DFT results

We ran SevenNet-0 (machine-learned potential) on Y3NiPtAg3 [P-62c] and found that its volume is 21.6 Å³ per atom. We ran hybrid DFT (HSE06) on the Cu2SbTe3(010) surface [Cc, monoclinic] (thickness t = 7.3 Å) and found that its density of states within about 0.2 eV of the Fermi level is 0.589 states/eV per atom.